Computed values

compound	space group	case	functional	remark	formation energy [eV]
La8Si5As	I-4	neutral vacant Si site (Va(Si)) (site 1 of 2), 28-atom cell, from the pure elements	r2SCAN	-	2.34
ScBiFe2O6	Amm2	neutral vacant O site (Va(O)) (next to 1 Fe), 30-atom cell, from the pure elements	r2SCAN	not the ground state	3.72